Within SevenNet-l3i5 (machine-learned potential), Co2PdAl3 in P4/mmm is found to have a B_0 of 188 GPa.

La_{Ca} in Ca2Mg3Ir in P6_3/mmc (substituted fraction x = 1/12) was studied in DFT-HSE06, where its substitutional energy equals -0.30 eV.